Simulation summary

At the harmonic transition-state theory on rev-vdW-DF2 level, CH3CHCH2N(CH3)CH3(ads) → CH3CHCH2(ads) + N(CH3)2(ads) on Al/Cu-terminated θ CuAl2(101) (remark: this method missed its lab check on barriers) shows a log10 of the rate constant of the forward reaction in s⁻¹ at 200 °C of 3.7, a log10 of the rate constant of the forward reaction in s⁻¹ at 300 °C of 5.6, a log10 of the rate constant of the forward reaction in s⁻¹ at 400 °C of 7.0 and a log10 of the backward rate constant in site⁻¹ s⁻¹ at 300 °C and unit coverages of 2.2. According to harmonic transition-state theory on optB88-vdW//rev-vdW-DF2, ring cleavage of surface-bound cyclo[CH(O)CHCHCHCHCH] to give the open-chain species CHCHCHCHCHCHO* on Rh(100) (remark: the same calculation in rev-vdW-DF2 missed its lab check on barriers) has a log10 of the rate constant of the forward reaction in s⁻¹ at 200 °C of 3.4, a log10 of the rate constant of the forward reaction in s⁻¹ at 300 °C of 5.1, a log10 of the rate constant of the forward reaction in s⁻¹ at 400 °C of 6.3 and a base-10 logarithm of the reverse reaction rate constant in s⁻¹ at 300 °C of 1.7. According to harmonic transition-state theory on optB88-vdW//rev-vdW-DF2, the MoF6* → MoF5* + F* step on Si-terminated t-MoSi2(112) at a N(CH3)2 precoverage of 3.2 nm⁻² (in-plane cell area 1.24 nm²) (remark: the same calculation in rev-vdW-DF2 missed its lab check on clean surfaces' barriers; the saddle is mainly another motion than the bond's breaking; may be too fast, as any rise to the separated fragments isn't counted) has a log10 of the rate constant of the forward reaction in s⁻¹ at 200 °C of 6.7, a log10 of the rate constant of the forward reaction in s⁻¹ at 300 °C of 7.7 and a log10 of the rate constant of the forward reaction in s⁻¹ at 400 °C of 8.3. At the harmonic transition-state theory on RPBE//rev-vdW-DF2 level, CH2CH(ads) → CH2(ads) + CH(ads) on Ir(100) shows a log10 of the rate constant of the forward reaction in s⁻¹ at 200 °C of 4.1, a log10 of the rate constant of the forward reaction in s⁻¹ at 300 °C of 5.7, a log10 of the rate constant of the forward reaction in s⁻¹ at 400 °C of 6.8 and a log10 of the backward rate constant in site⁻¹ s⁻¹ at 300 °C and unit coverages of 1.5. At the harmonic transition-state theory on optB88-vdW//rev-vdW-DF2 level, the surface reaction cyclo[C(CH3)(SiI2)CHCHCHCH]* → (MeCp)* + SiI2* over Si-terminated HfSi(210), axis setting b < c < a (remark: the same calculation in rev-vdW-DF2 missed its lab check on barriers) shows a log10 of the rate constant of the forward reaction in s⁻¹ at 200 °C of 4.1, a log10 of the rate constant of the forward reaction in s⁻¹ at 300 °C of 5.8, a log10 of the rate constant of the forward reaction in s⁻¹ at 400 °C of 6.9 and a log10 of the backward rate constant in site⁻¹ s⁻¹ at 300 °C and unit coverages of -0.1. According to harmonic transition-state theory on optB88-vdW//rev-vdW-DF2, Ti(CH3)Cl3* + H* -> Ti(CH3)Cl2* + HCl* on N/Ti-terminated TiN (100) (remark: the same calculation in rev-vdW-DF2 missed its lab check on barriers; freeing the products takes more than this barrier; the path's real top is probably higher; only an estimate, as no saddle converged; a reactant or product has no intact minimum) has a base-10 logarithm of the per-site forward rate constant in s⁻¹ at 200 °C and unit coverages of -8.3, a base-10 logarithm of the per-site forward rate constant in s⁻¹ at 300 °C and unit coverages of -4.1 and a base-10 logarithm of the per-site forward rate constant in s⁻¹ at 400 °C and unit coverages of -1.2. At the harmonic transition-state theory on RPBE//rev-vdW-DF2 level, the reaction Al(CH3CH(CH2)CH3)2(Me-amd)* → Al(CH3CH(CH2)CH3)(Me-amd)* + CH3CH(CH2)CH3* on Al/Cu-terminated η2-CuAl(001) (axes b < c < a) (Me-amd: N,N'-dimethylacetamidinate) (remark: the reactant is unbound in this method, so this means little) shows a log10 of the rate constant of the forward reaction in s⁻¹ at 200 °C of 9.6, a log10 of the rate constant of the forward reaction in s⁻¹ at 300 °C of 10.4 and a log10 of the rate constant of the forward reaction in s⁻¹ at 400 °C of 11.0. According to harmonic transition-state theory on r²SCAN+rVV10//rev-vdW-DF2, O abstraction from HCHO* forming CH2* and O* on Mo(110) functionalized with 2.3 acac per nm² (1.75 nm² cell, acac: acetylacetonate) (remark: the same calculation in rev-vdW-DF2 missed its lab check on clean surfaces' barriers; the layer has a lower arrangement that the search missed) has a log10 of the rate constant of the forward reaction in s⁻¹ at 200 °C of 7.8, a log10 of the rate constant of the forward reaction in s⁻¹ at 300 °C of 8.7 and a log10 of the rate constant of the forward reaction in s⁻¹ at 400 °C of 9.4. According to harmonic transition-state theory on RPBE//rev-vdW-DF2, the formation of 2 carbon adatoms from surface-bound C2 on the silicon/titanium-terminated (0001) facet of Ti5Si3 (remark: the program warned about an electronic state; an adsorbed atom has sunk below the surface) has a log10 of the rate constant of the forward reaction in s⁻¹ at 200 °C of 9.6, a log10 of the rate constant of the forward reaction in s⁻¹ at 300 °C of 10.2, a log10 of the rate constant of the forward reaction in s⁻¹ at 400 °C of 10.7 and a log10 of the backward rate constant in site⁻¹ s⁻¹ at 300 °C and unit coverages of -19.8. According to harmonic transition-state theory on r²SCAN+rVV10//rev-vdW-DF2, CHC* dissociation to C2* + H* on O/Ru(10-15) with 8.9 O atoms/nm² (in-plane cell area 1.35 nm²) (remark: the same calculation in rev-vdW-DF2 missed its lab check on clean surfaces' barriers; the layer rearranges into a higher form than its reference, and a lower one may exist; the search may have missed a lower arrangement of the layer) has a log10 of the rate constant of the forward reaction in s⁻¹ at 200 °C of 5.3, a log10 of the rate constant of the forward reaction in s⁻¹ at 300 °C of 6.7, a log10 of the rate constant of the forward reaction in s⁻¹ at 400 °C of 7.7 and a log10 of the backward rate constant in site⁻¹ s⁻¹ at 300 °C and unit coverages of 11.5. According to harmonic transition-state theory on rev-vdW-DF2, the surface step AlCl* + H* → Al* + HCl* on a RuAl(110) surface terminated by both Al and Ru (remark: this method missed its lab check on barriers; the path's real top is probably higher; only an estimate, as no saddle converged) has a base-10 logarithm of the per-site forward rate constant in s⁻¹ at 200 °C and unit coverages of -10.7, a base-10 logarithm of the per-site forward rate constant in s⁻¹ at 300 °C and unit coverages of -6.2, a base-10 logarithm of the per-site forward rate constant in s⁻¹ at 400 °C and unit coverages of -3.1 and a log10 of the backward rate constant in site⁻¹ s⁻¹ at 300 °C and unit coverages of 10.7. According to harmonic transition-state theory on optB88-vdW//rev-vdW-DF2, dissociation of adsorbed cyclo[CH(SiH)CHCHCHCH] into adsorbed Cp and adsorbed SiH on Si/Ti-terminated C54 TiSi2(131), with axes a < b < c (remark: the same calculation in rev-vdW-DF2 missed its lab check on barriers) has a log10 of the rate constant of the forward reaction in s⁻¹ at 200 °C of 10.5, a log10 of the rate constant of the forward reaction in s⁻¹ at 300 °C of 10.7, a log10 of the rate constant of the forward reaction in s⁻¹ at 400 °C of 10.9 and a log10 of the backward rate constant in site⁻¹ s⁻¹ at 300 °C and unit coverages of 1.7.